Computed values

Crystal  Symmetry  System  Functional  Net spin moment of the cell [μB]  Largest spin moment on one atom [μB]
W2GaCuO8  P2  neutral antisite Cu on the W sublattice (6-fold site), 24-atom simulation cell  PBEsol  0.971  0.712